Computed values

interstitial Cu in amorphous Si2N2O, q = 0, cell-to-cell mean
functional: DD-PBE0 on r2SCAN geometries
remark: not checked against measurements; a learned potential made the glass; charge or spin leaves the guest in some cells; the guest binds to a flaw of the glass in some cells
effective migration barrier over 10 Å, measured from the lowest site: 1.84 eV

Si0.5Ge0.5(100)-(2×1), with one H on each dimer atom, C atom (in C9H24HfN3; bonded to 2 H, N and C; one of 3 alike) of the adsorbed product of the step Si-H* + Hf(NEtMe)4 → Si-Hf(NEtMe)3* + HNEtMe, coverage 0.82 per nm²
functional: PBEsol ΔSCF on r2SCAN+rVV10 geometries
remark: its lab check passed, but had no case like this; one random arrangement of the alloy; the product may have lower forms
C 1s core-electron binding energy (CEBE) from the adsorbate-free substrate's vacuum level on a scale anchored to one measured line: 290.83 eV

Si dangling orbital (•Si≡Ge2O) in the near-interface region of HfO2/SiO2 on (001)-oriented Si0.75Ge0.25 strained to the Si lattice, 0.4 Å into the Si0.75Ge0.25 from interface 4, the lower (001) face of Si0.75Ge0.25 against SiO2, total charge 0, reaction: among the atoms of Si-H + HCl, a step that breaks Si-H, O-H and Hf-Cl and forms Si-Cl and H-H
functional: RPBE
remark: one path at one site in one model; not checked against measurements
E_rel of the initial state (ref. charge-neutral passivated site alone and free HCl): -0.75 eV
reaction energy at infinite separation of reactants and products: -0.50 eV

t-phase Hf0.5Zr0.5O2 (P42/nmc) with 6.25% Gd (cation-site basis) and 1.56% compensating O vacancies (O-site basis), lattice-matched to the polar phase's (001) plane under +1% biaxial strain, own minimum-energy orientation, cation disorder from a single Hf15Zr15Gd2O63 SQS
functional: r2SCAN+rVV10
remark: not checked against measurements; the tetragonal cell is distorted, and is tetragonal only on average
shortest edge length of the pseudo-cubic unit cell: 5.082 Å
pseudocubic lattice parameter bpc, with apc ≤ bpc ≤ cpc: 5.108 Å
long-axis lattice parameter of the pseudocubic cell: 5.321 Å

monoclinic zirconium(IV) oxide (space group P21/c, #14), complex of a C atom occupying an O lattice site and an interstitial H atom, charge-state-specific ground-state geometry
functional: HSE06
remark: its two charges lie on unlike sites or axes; not checked against measurements
(+/-) CTL above the VBM: 2.95 eV
shift per unit pressure of the (+1/-1) defect level measured from the valence band edge, ET − EV: 13 meV/GPa
rate of change with pressure of EC − ET for the (+1/-1) level: -17 meV/GPa

reaction Mo((CH3)3CN)2Cl2(g) + 1/2 N2H4(g) → Mo(s) + 2 CH3C(CH2)CH3(g) + H2(g) + 3/2 N2(g) + 2 HCl(g)
functional: ωB97M-V with measured sublimation enthalpies
remark: this method missed its lab check
enthalpy change of the reaction at 298 K: 0.42 eV

amorphous In-Ga-Zn oxide (In:Ga:Zn = 2:2:1), Ga atom (bonded to 4 O; 2.87 Å from the defect) at interstitial H (charge +1; as a hydroxyl; nearest metals Ga at 2.4 Å, In at 2.5 Å, Zn at 2.8 Å, Ga at 2.9 Å and In at 3.4 Å)
functional: r2SCAN
remark: not checked against measurements; a learned potential made the glass; without the cell's charged background, about 0.2 eV higher per unit of positive charge; with the core hole its sign may differ
Ga 1s binding energy shift in the initial-state approximation, relative to the Ga mean in the pristine film: 0.10 eV
initial-state Ga 1s core-level binding energy shift relative to the same atom in the defect-free structure: 0.00 eV

clean (0001) facet of Ru, reaction [C6H17N2Si]* + HfCl4 → Cl* + [C6H17N2Si]HfCl3* at a full inhibitor layer of bis(dimethylamino)dimethylsilane (bound by SiMe2(NMe2)2 → SiC6H17N2* + ½ H2; 1.9 per nm²), surface cell area 1.57 nm², p = 10 Pa
functional: transition-state theory on rev-vdW-DF2//r2SCAN+rVV10
remark: not checked against measurements; from a constrained structure, not a true saddle; the constraint may raise the top; with estimated vibrations
log10 of the forward rate constant from the adsorbed state (s⁻¹) at 250 °C: 2.7

the reaction CH3C* → CH3* + C* on Co/Si-terminated CoSi(100)
functional: harmonic transition-state theory on r2SCAN+rVV10//rev-vdW-DF2
remark: the same calculation in rev-vdW-DF2 missed its lab check on barriers; the surface itself rearranges; the slab's lower magnetic state isn't used
log10 of the reverse rate constant in s⁻¹ at 300 °C, per site at unit coverages: 2.6

N_ad on the S-terminated surface of free-standing monolayer MoSSe (Janus 2H)
functional: r2SCAN+rVV10
remark: the same atoms are lower as another defect; not checked against measurements
defect formation energy in the neutral charge state, with the chemical potential set by N2 gas: 3.60 eV

the reaction CH2* + O* → CH* + OH* on Cu(111)
functional: RPBE//rev-vdW-DF2
remark: not checked against measurements
reaction energy at infinite separation of the adsorbed species: -0.13 eV

monoclinic HfO2(-111) hydroxylated to 2.3 bridged and 2.3 terminal OH groups/nm², surface O atom (bonded to Hf, and to Hf of the adsorbate; accepting an H bond from O; level with the adsorbate-free surface's top heavy atom) beside the adsorbed product of the step O-Hf(C5H5)(NMe2)2* + O3 → O-Hf(NMe2)2(C5H5O3)* (earlier: HfCp(NMe2)3 binds at O-H and loses NMe2 as HNMe2), adsorbed at a surface density of 0.76 × 10¹⁴ per cm²
functional: r2SCAN on r2SCAN+rVV10 geometries
remark: the product may have lower forms
atoms-in-molecules (AIM) charge on O in the ground state: -1.22 e
Q_Bader of O (final state, incl. core-hole charge): -0.74 e

InGaZnO4 in the amorphous phase, O atom (bonded to 1 In, 1 Ga and 1 Zn; 3.55 Å from the defect) at an O vacancy holding one H (charge -1; as H on metal; the missing O was bonded to 1 In, 1 Ga and 2 Zn; nearest metals Zn at 1.9 Å, Zn at 2.1 Å, In at 2.7 Å, Ga at 2.7 Å and Zn at 3.1 Å)
functional: HSE06 on r2SCAN geometries
remark: such values missed their lab check; a learned potential made the glass; metals trap two of the electrons, and in HSE06 such forms are almost never as stable as charge +1; the sign means little, as η is near 1
C_Q (e²qQ/h) of ¹⁷O: -4.82 MHz

reaction CF3OCHF2(g) + e⁻ → CHF2OCF2(g) + F⁻(g), parent molecule: difluoromethyl trifluoromethyl ether
functional: CCSD(T)//ωB97X-D3(BJ)
remark: not checked against measurements
reaction threshold energy from thermochemistry at 0 K: 2.10 eV

gas-phase reaction CH3 → CH2 + H
functional: r2SCAN-D4//PBE0-D3(BJ)
molar reaction enthalpy at 298 K: 453.6 kJ/mol

amorphous oxide with a metal composition of In:Ga:Zn = 1:3:2, O atom (of a hydroxyl; neighbours Zn at 1.98 Å (which has 5 O), In at 2.15 Å (6 O); H at 0.982 Å; 0.98 Å from the defect) at interstitial H (charge -1; as a hydroxyl; nearest metals Zn at 2.4 Å, In at 2.7 Å, In at 2.8 Å, Ga at 2.8 Å and Ga at 3.0 Å)
functional: LAK ΔSCF on r2SCAN geometries
remark: a learned potential made the glass; it may ionize in a larger cell; metals trap two of the electrons, and in HSE06 such forms are almost never as stable as charge +1; without the cell's charged background, about 0.2 eV higher per unit of positive charge
O 1s core-level shift (CLS) from the mean O binding energy in the pristine film: 0.76 eV

reaction Me-amd* → CH3CNCH3* + CH3N* on Al-terminated RuAl(100), Me-amd: N,N'-dimethylacetamidinate
functional: harmonic transition-state theory on RPBE//rev-vdW-DF2
log10(k1/s⁻¹), forward step, T = 200 °C: -1.6
log10(k1/s⁻¹), forward step, T = 300 °C: 0.9
log10(k1/s⁻¹), forward step, T = 400 °C: 2.6
log10 of the reverse rate constant in s⁻¹ at 300 °C, per site at unit coverages: 6.4

SiO2 on 4H-SiC(0001) and (000-1), Si atom (bonded to 4 C at 1.84 to 1.89 Å; 1.8 Å from the defect's centre; 1.4 Å into the 4H-SiC from the interface at the C face (000-1) of 4H-SiC) at a C dangling bond (backed by three Si) (charge 0; spin moment 1 μB; 0.9 Å into the 4H-SiC from the interface at the C face (000-1) of 4H-SiC) in a stack
functional: HSE06
remark: one small model of the interface
Si IAO charge (ground state): 1.04 e

Re at the Mo(110)/TaN(0001) coincidence interface with N-terminated WC-type TaN, preferred site, area per solute 1.05 nm², surface cell ratio 15:14, relative rotation 0.4°, residual TaN strain 1.4% / -0.7%
functional: r2SCAN
remark: an idealized interface, with no sites tried inside the TaN
distance from the Re solute to the nearest Mo atom: 2.67 Å
net Bader charge of the Re solute: -0.79 e
Hirshfeld magnetic moment of the Re solute: 0.00 Bohr magnetons
Voronoi polyhedral volume of the Re solute atom: 15.7 Å^3

HBr on clean Ti(0001), undissociated, 0.84 molecules/nm²
functional: rev-vdW-DF2
remark: the program warned about an electronic state; at best metastable, as a reacted form is lower in r2SCAN+rVV10
shortest bond length between an Br atom of the adsorbate and an Ti atom of the surface: 2.66 Å

reaction Ti(NH2)(Cp)* → Ti(NH2)* + (Cp)* on N/Ti-terminated TiN(100)
functional: RPBE//rev-vdW-DF2
remark: this method puts whole depositions too far uphill
reaction energy at infinite separation of the adsorbed species: 2.22 eV

amorphous Ta2O5 with 4.7 OH per nm², reaction O-H* + Ru(EtCp)2 → O-Ru(EtCp)* + EtCpH (Ru(EtCp)2 = bis(ethylcyclopentadienyl)ruthenium) at a full inhibitor layer of aniline (bound by aniline + OH* → C6H6N* + H2O; 3.9 per nm²), less one molecule per cell,, 1.27 nm² cell, gas at 10 Pa
functional: transition-state theory on r2SCAN+rVV10
remark: not checked against measurements; from a constrained structure, not a true saddle; one patch of a glass that a learned potential made; the slab has a lower form; with estimated vibrations
log10 of the backward rate constant (s⁻¹) at 250 °C: 12.4

gas-phase reaction La(NEt2)3 → La(NEt2)2 + NEt2
functional: PBE0-D3(BJ)
r(La-N), leaving ligand, reactant geometry: 2.306 Å
total Wiberg-Mayer bond order to the leaving ligand: 0.90
relaxed force constant of the breaking bond: 162 N/m
Bader fragment charge of the leaving ligand before dissociation: -0.68 e
electronic dissociation energy to frozen fragments: 349 kJ/mol

isolated slab with 5 metal-atom layers built from bulk ferroelectric Pca21 Hf0.5Zr0.5O2 in the (111) orientation, [001] polar axis, Hf and Zr on alternating atomic planes, NH3 adsorbed on both surfaces at 3 per 45 Å² each
functional: PBEsol on r2SCAN+rVV10 geometries
remark: not checked against measurements; sensitive to the arrangement of H
difference in vacuum energy level, positively poled face minus negatively poled face: -1.20 eV